{"compound": "HfTiSi2S8", "space_group": "I-4m2", "method": "HSE06", "calculated direct band gap [eV]": 1.975}